First-principles data

amorphous InGaZnO4 (cooled at 270 K/ps), In atom (neighbours O at 2.13, 2.15, 2.19 and 2.21 Å; nearest metal Zn at 3.01 Å; 1.92 Å from the defect) with the most spin in its sphere at an O vacancy (charge +1; the missing O was bonded to 1 In and 2 Zn; nearest metals Zn at 1.7 Å, In at 1.9 Å, Zn at 2.3 Å, In at 3.3 Å and Zn at 3.3 Å) by LAK on r2SCAN geometries (remark: not checked against measurements; a learned potential made the glass; it may ionize in a larger cell; the isotropic part lacks core polarization; this form is never the stable one in HSE06) → ¹¹⁵In isotropic hyperfine coupling constant 3996 MHz, principal ¹¹⁵In hyperfine coupling constant of least magnitude 3909 MHz, principal ¹¹⁵In hyperfine coupling constant of intermediate magnitude 3918 MHz, ¹¹⁵In hyperfine coupling tensor principal component (largest in magnitude) 4163 MHz
a-SiO2 with an OH site density of 4.1 sites/nm², reaction [C2H3O2]* + HfI4 → I* + [C2H3O2]HfI3 at a full inhibitor layer of acetic acid (bound by AcOH + OH* → C2H3O2* + H2O; 3.4 per nm²), less one molecule per cell,, 1.45 nm² cell by HSE06-D3(BJ)//r2SCAN+rVV10 (remark: not checked against measurements; one patch of a glass that a learned potential made; the slab has a lower form) → ETS − E(separated reactants) 0.14 eV, transition-state energy relative to the adsorbed state 1.72 eV, reaction energy including product desorption, relative to the separated reactants 0.23 eV